- B2H6 adsorbed on hydroxylated hexagonal La2O3(0001), with 10.0 OH per nm², coverage 0.83 per nm², intact: HSE06-D3//r²SCAN+rVV10 (remark: not checked against measurements; one of several forms of this termination; the surface is metastable, as it has a lower form; at best metastable, as a reacted form is lower in r2SCAN+rVV10) Ead (negative values indicate attraction to the surface) -0.44 eV